When the aqueous cleavage of the Si-N bond of Si(OH)3-N(SiH3)2 (a cluster model of silicon nitride) by water (helped by NH4⁺) (1 M etchant, 3 more waters treated explicitly, associative channel) is calculated with PBE0-D3(BJ)/SMD//B3LYP-D4 (remark: this method missed its lab check; the change with temperature is unreliable; ωB97M-V's Si-N barriers are far below those from measured etch rates), the log10 of the Eyring rate constant per bond (s⁻¹) at 80 °C and 1 M etchant is -3.4.

When Ti(NH2) adsorbed on N/Ti-terminated TiN(100) is calculated with r2SCAN+rVV10//rev-vdW-DF2 (remark: the same calculation in rev-vdW-DF2 missed its lab check), the energy of formation from Ti(s), NH3(g) and H2(g) is 0.24 eV.